r²SCAN run on zinc-blende Ge₀.₅Si₀.₅ finished: mean Bader charge (Ge) = -0.35 e, mean Bader charge (Si) = 0.35 e
r²SCAN run on Cu₂HfSeTe₂ (C2/m) finished: mean Bader charge (Cu) = 0.18 e, mean Bader charge (Hf) = 1.85 e, mean Bader charge (Te) = -0.60 e, mean Bader charge (Se) = -1.01 e
r²SCAN run on ClGdO₃Ti (C2/m) finished: mean Bader charge (Gd) = 2.17 e, mean Bader charge (Ti) = 2.34 e, mean Bader charge (O) = -1.25 e, mean Bader charge (Cl) = -0.77 e
r²SCAN run on calcium oxyapatite (Ca₁₀O₂₅P₆) finished: mean Bader charge (Ca) = 1.65 e, mean Bader charge (P) = 3.87 e, mean Bader charge (O) = -1.59 e
r²SCAN run on BaAg6Zn2 (P4/mmm) finished: mean Bader charge (Ba) = 1.28 e, mean Bader charge (Ag) = -0.18 e, mean Bader charge (Zn) = -0.09 e
r²SCAN run on lanthanum nickel phosphide LaNi₈P₅ (Pmmn) finished: mean Bader charge (La) = 1.54 e, mean Bader charge (Ni) = 0.15 e, mean Bader charge (P) = -0.56 e
r²SCAN run on intermetallic Sr₄Au₃Zn (Pmm2) finished: mean Bader charge (Sr) = 1.32 e, mean Bader charge (Au) = -1.47 e, mean Bader charge (Zn) = -0.87 e
r²SCAN run on CrNi9Cu2 (P4/mmm) finished: mean Bader charge (Cr) = 0.87 e, mean Bader charge (Ni) = -0.10 e, mean Bader charge (Cu) = 0.04 e